With r2SCAN+rVV10, we obtain for C₅H₉N₂O₈Tm (C222₁, orthorhombic) a m*_DOS (electrons) of 7.8 mₑ, a Nc at 300 K of 5.5e+20 cm^-3, an energy separation to the next conduction band of 0.01 eV, an effective hole mass of 5.5 mₑ, an effective hole mass for density of states calculations of 6.5 mₑ and a NV (300 K) of 4.2e+20 cm^-3.

Calculations on the cesium protactinium selenide Cs₂PaSe₃ (C2/m, monoclinic) with r2SCAN+rVV10 yield a ΔE_hull of 0.0 meV/atom, a cohesive energy Ec of 4.38 eV atom⁻¹, a mass density of 5.55 g/cc and a formation energy per atom including spin-orbit coupling of -1.622 eV atom⁻¹.

With r2SCAN+rVV10, we obtain for C10H8CuN2O6V2 (P-1) a Cu magnetic moment of 0.66 Bohr magnetons.

With r2SCAN, we obtain for V2CuSb3 (P-4m2) a compression modulus of 109 GPa.

Calculations on the molybdenum silicide MoSi (Cmcm, orthorhombic) with r2SCAN yield a maximum ρλ over the transport axes of 22.2 ×10⁻¹⁶ Ω m².

Calculations on C₁₂H₉ClN₄O₃ (Cc, monoclinic) with r2SCAN+rVV10 yield a per-atom electron population of the occupied N(2p) states of 3.1, a barycentre of the filled part of the N 2p band referenced to the valence band edge Ev of -5.76 eV, a per-atom electron population of the occupied Cl(3p) states of 5.1 and a barycentre of the filled part of the Cl 3p band referenced to the valence band edge Ev of -3.48 eV.

Calculations on intermetallic La₂CuAu (Pmn2₁, orthorhombic) with r2SCAN yield an optical reflectivity R at 450 nm of 46 %, an optical reflectivity R at 550 nm of 56 %, an optical reflectivity R at 633 nm of 63 % and an optical reflectivity R at 650 nm of 63 %.

With r2SCAN, we obtain for intermetallic ScRh₄Sn₃ (I4/mmm, tetragonal) a mean imaginary dielectric constant ε₂ due to interband transitions at wavelengths of 800 to 2500 nm of 38.